H/GaN(10-10) with 18.3 H atoms nm⁻² adsorbed on the originally clean surface, 0.99 nm² cell
functional: r2SCAN+rVV10
remark: a rebuilt layer, which a real surface needn't reach; from a provisional projection
initial-state average ICOHP of the back bonds to Ga left unbroken, for surface N that gains 1 added H neighbors: -6.70 eV
ICOHP_avg,after of retained N–Ga back bonds for surface N coordinated by 1 added H: -5.61 eV